First-principles data

## ZrO2(-111) (monoclinic, hydroxylated, bridging OH at 4.5 nm⁻²), Zr atom (in Br3Zr; bonded to 3 Br, and to 3 O of the surface) of the adsorbed product of the step O-H* + ZrBr4 → O-ZrBr3* + HBr, adsorbate coverage of 0.75 per nm²
PBEsol ΔSCF on r2SCAN+rVV10 geometries results
remark: not checked against measurements; the product may have lower forms; less sure for a transition metal in a compound
core-level Zr 3d5/2 binding-energy shift (relative to Zr bonded to 4 Br in gaseous ZrBr4): -2.34 eV